Formula & Space group & Functional & Result \\
\hline
orthorhombic CdZn$_{2}$Se$_{3}$ & No. 44 & DFT-PBE & lattice constant a 4.147 Å; length of lattice vector b 12.48 Å; c-axis lattice parameter 5.911 Å; density 5.210 g/cm^3; avg. NN distance r$_{NN}$ 2.514 Å; minimum nearest-neighbour distance 2.483 Å \\
PdPt3 & Pm-3m & PET-OMat-S (machine-learned potential) & compression modulus 225 GPa \\